Within DFT-LDA, LaCoNiP$_2$ (space group I$\bar{4}$m2) (remark: doubtful: it includes the strain energy of another functional's geometry) is found to have an enthalpy of formation of -1.05 eV per atom. CaTiCu$_2$ (space group P4/mmm) was studied in PBEsol+SOC, where its total magnetic moment per atom equals 0.10 μ_B/atom.